Calculations on Mn3GeC (space group Pm-3m) with DFT-r2SCAN yield a unscreened plasma energy of free electrons of 2.80 eV, a lowest plasmon of 16.73 eV, a sunlight absorbed by an opaque piece of 43 %, a daylight through a 10 nm film of 23 % and a mean interband ε2 from 800 to 2500 nm of 42.

As measured, Nb (Im-3m) has a plasma energy of 7.91 eV (from infrared Drude fit, optical). Calculations on Nb (space group Fddd, No. 70) with DFT-r2SCAN yield a unscreened plasma energy of free electrons of 7.75 eV, a least unscreened plasma energy over polarisations of 7.10 eV, a lowest plasmon of 12.31 eV, a plasmonic quality −ε1/ε2 at 633 nm of 0.09, a sunlight absorbed by an opaque piece of 32 % and a daylight through a 10 nm film of 14 %.

With DFT-r2SCAN, we obtain for CaYPdCu (space group Amm2, No. 38) a unscreened plasma energy of free electrons of 4.17 eV, a least unscreened plasma energy over polarisations of 3.37 eV, a lowest plasmon of 11.23 eV, a plasmonic quality −ε1/ε2 at 633 nm of 0.46, a sunlight absorbed by an opaque piece of 38 % and a daylight through a 10 nm film of 36 %.

Calculations on Rb3Cu2F6 (space group I4/mmm, No. 139) with r2SCAN+U yield a unscreened plasma energy of free electrons of 1.37 eV, a least unscreened plasma energy over polarisations of 0.00 eV, a lowest plasmon of 1.05 eV, an interband onset of 9.65 eV, a width of clear window above plasmon of 8.60 eV and a sunlight absorbed by an opaque piece of 89 %.